First-principles data

crystal	space group	system	functional	remark	result
yttrium aluminum oxide Y4Al4O11	P1	-	G0W0 with spin-orbit coupling	-	calculated E_g 3.55 eV
cesium molybdenum oxide Cs2Mo3O10	C2/c	-	DFT (r2SCAN)	-	modulus of rigidity (G) 8 GPa; modulus of elasticity 22 GPa
scandium carbide Sc4C3	I-43d	temperature: 900, carriers: holes, doping: 19	phonons at Γ and the response to a field (r2SCAN+rVV10)	-	static relative permittivity supplied to AMSET 51.1; effective PO phonon energy ħω_PO 57 meV
CoGeS	P21/c	(001)-oriented surface, spin polarization neglected	DFT (r2SCAN)	-	surface energy per unit area 1.07 J m-2
CaNb2Tc3	P4/mmm	-	DFT-PBEsol	-	K_0 142 GPa
scandium titanium nitride ScTi2N3	P-3m1	(01-12)-oriented surface	DFT (r2SCAN)	-	surface energy per unit area 1.46 J m-2
bismuth manganese oxide BiMn2O6	P-31m	-	r2SCAN+U	-	enthalpy of formation -1.65 eV atom⁻¹
Ho2FeAl3 intermetallic	R-3m	(20-25)-oriented surface	r2SCAN+rVV10	-	WF 3.46 eV
lithium strontium copper phosphide Li2SrCu2P2	R-3m	-	DFT (r2SCAN)	-	density ρ 4.22 g/cm³; formation energy ΔE_cp relative to the most competing phases -14 meV per atom; cohesive energy (E_coh) 3.58 eV atom⁻¹; DOS at E_F 0.14 per eV per atom
HgCdSeS	R3m	(01-18)-oriented surface	DFT (r2SCAN)	-	surface energy per unit area 0.29 J m-2
LiFe2 intermetallic	Fd-3m	double counting: fixed, bands: r2scan, kelvin: 600, wavelength: 5000	r2SCAN+DMFT at 600 K with a fixed double counting	-	band gap in the paramagnetic state (DMFT optics) 0.0 eV; reflectance at a wavelength of 5000 nm from dynamical mean-field theory 87 %; α(5000 nm) from DMFT 36.0 per μm; conductivity spectral weight from 0 to 0.5 eV in DMFT, normalised to its band-theory value 81 %; α_sol (flat surface, DMFT) 29.8 %; DMFT-calculated visible light transmission (VLT) through a 10 nm metal layer 26 %
SrLaZnRuO6	Pc	(011)-oriented surface	DFT (r2SCAN)	may be polar	surface energy per unit area 1.22 J m-2